Calculated properties

According to our DFT code (LDA), thallium in aluminum at +1.5 GPa and 480 °C (remark: positive pressure is hydrostatic tension) has a barrier for the solute jump into a neighboring vacancy of 0.0877 eV, a relaxation volume of the solute of 12.3 Å3, a ν_0 of 1.37 THz and a log₁₀ D_solute (cm²/s) of -7.249.
According to our DFT code (LDA), an isolated Tl atom in bulk Ir at a temperature of 800 °C has a barrier for the solute jump into a neighboring vacancy of 0.557 eV, a ν_0 of 2.12 THz, an activation energy E_a of the impurity diffusion coefficient of 3.67 eV and a log₁₀ D_solute (cm²/s) of -20.01.
At the VASP (PBE) level, antimony in copper at +0.4 GPa and 345 °C (remark: positive pressure is hydrostatic tension) shows a barrier for the solute jump into a neighboring vacancy of 0.441 eV and a log₁₀ D_solute (cm²/s) of -13.26.
At the VASP (PBE) level, lead in iridium at +1.5 GPa and 800 °C (remark: positive pressure is hydrostatic tension) shows a barrier for the solute jump into a neighboring vacancy of 0.356 eV, a ν_0 of 1.92 THz, an activation energy E_a of the impurity diffusion coefficient of 2.79 eV and a log₁₀ D_solute (cm²/s) of -15.86.